Simulation summary

crystal  space group  system  method  result
RbTlBa₂Cl₆  R3, no. 146  -  HSE06  C13 13.43 GPa; C33 17.91 GPa; C44 7.09 GPa; νH 0.352; vL (polycrystal) 2.725 km s⁻¹; polycrystalline transverse sound velocity 1.301 km s⁻¹
Mg₂NiAg  P4/mmm, no. 123  -  SevenNet-0 (machine-learned potential)  volume 16.4 Å^3/atom
GaTaO4  Cmmm  -  r2SCAN  volume 10.9 Å^3/atom
Mg2GaBiO6  R3  -3% biaxial strain in the (10-10) plane  QSGW  computed lowest direct bandgap 4.225 eV